- AlP [R-3m], on the lattice of GaP: DFT (LDA) reciprocal of the direction-averaged inverse hole effective mass 0.234 m0
- hafnium titanium oxide Hf3TiO8 [P4/mmm]: DFT-PBE (remark: doubtful) reciprocal of the direction-averaged inverse hole effective mass 0.650 m0
- rhombohedral In2O3: DFT-PBEsol (remark: doubtful: two programs disagree under PBEsol) reciprocal of the direction-averaged inverse hole effective mass 1.607 m0
- Sn2Si3C5 [R3m], biaxially strained by +3% in the (10-10) plane, cell otherwise fixed: DFT-PBEsol reciprocal of the direction-averaged inverse hole effective mass 0.436 m0, E_strain 29.89 meV per atom, average in-plane stress (tensile positive) 12.04 GPa
- SnSi2O6 [C222]: DFT-PBEsol (remark: doubtful) reciprocal of the direction-averaged inverse hole effective mass 1.944 m0
- barium strontium titanium oxide BaSrTi2O6 [Pmm2], +1.6% [001] uniaxial strain: DFT-PBEsol (remark: doubtful) reciprocal of the direction-averaged inverse hole effective mass 1.192 m0
- indium aluminum tin oxide InAlSn2O6 [R3], biaxially strained by +1% in the (0001) plane, cell otherwise fixed: DFT (LDA) reciprocal of the direction-averaged inverse hole effective mass 2.225 m0
- cesium lead tin fluoride Cs2PbSnF6 [P4/mmm]: DFT-r2SCAN reciprocal of the direction-averaged inverse hole effective mass 0.308 m0
- indium gallium selenide InGaSe2 [I222]: DFT-r2SCAN (remark: doubtful: the gap is so narrow that the bands may be inverted) reciprocal of the direction-averaged inverse hole effective mass 0.467 m0
- rhombohedral BiAlO3 [R3c], -0.75% biaxial strain in the (0001) plane: DFT (LDA) (remark: doubtful) reciprocal of the direction-averaged inverse hole effective mass 2.044 m0
- sodium lithium selenide NaLiSe [F-43m], -2.25% isotropic strain within the (001) plane: GLLB-SC reciprocal of the direction-averaged inverse hole effective mass 0.881 m0
- copper scandium aluminum oxide Cu2ScAlO4 [C2/m], fixed Cu2InAlO4 cell: DFT-PBEsol (remark: doubtful) reciprocal of the direction-averaged inverse hole effective mass 1.482 m0